Calculated properties

The reaction HfI4 → HfI3* + I* at a full inhibitor layer of aniline (bound by aniline → C6H6N* + ½ H2; 1.9 per nm²) on bare ruthenium(0001) (in-plane cell area 1.57 nm², pressure of the gas 10 Pa) was studied in transition-state theory on optB88-vdW//r2SCAN+rVV10 (remark: not checked against measurements; an unconfirmed saddle; the inhibitors move aside, over an unknown barrier; with estimated vibrations), where its log10 of the back-reaction rate constant in s⁻¹ at 250 °C equals 11.8 and its log10 of the reactive uptake coefficient at 250 °C equals 0.0.
The reaction C4H9S* + H2 → BuSH + H* at a full inhibitor layer of butanethiol (bound by BuSH + OH* → C4H9S* + H2O; 4.1 per nm²) on amorphous WO₃ with 4.1 OH/nm² (model of the native oxide on W) (in-plane cell area 1.46 nm², pressure of the gas 10 Pa) was studied in transition-state theory on HSE06-D3(BJ)//r2SCAN+rVV10 (remark: r2SCAN+rVV10 missed its lab check on layers' densities and losses; one patch of a glass that a learned potential made), where its log10 of the back-reaction rate constant in s⁻¹ at 250 °C equals 6.0, its 250 °C desorption rate constant of the gaseous product, as log10(k/s⁻¹) equals 12.8 and its log10 of the reactive uptake coefficient at 250 °C equals -15.6.
Within transition-state theory on HSE06-D3(BJ)//r2SCAN+rVV10, the reaction [C4H9S]* + HfCl4 → Cl* + [C4H9S]HfCl3 at a full inhibitor layer of butanethiol (bound by BuSH + OH* → C4H9S* + H2O; 5.2 per nm²) on amorphous InGaZnO4 with 6.9 OH per nm² (1.16 nm² cell, gas at 10 Pa) (remark: not checked against measurements; from a constrained structure, not a true saddle; in the adsorbed product the ligand only bridges to the surface; one patch of a glass that a learned potential made; the slab has a lower form; with estimated vibrations) is found to have a log10 of the back-reaction rate constant in s⁻¹ at 250 °C of 6.0.
The reaction BCl3 → BCl2* + Cl* (with further changes of bonds, opening one of the surface's Si-Ge bonds) on 2×1 reconstruction of the Si₀.₅Ge₀.₅ (100) surface terminated with one chlorine per dimerized atom (in-plane cell area 1.22 nm², pressure of the gas 10 Pa) was studied in transition-state theory on HSE06-D3(BJ)//r2SCAN+rVV10 (remark: r2SCAN+rVV10 missed its lab check on sticking probabilities; one random arrangement of the alloy; other bonds change too), where its log10 of the back-reaction rate constant in s⁻¹ at 250 °C equals 6.4.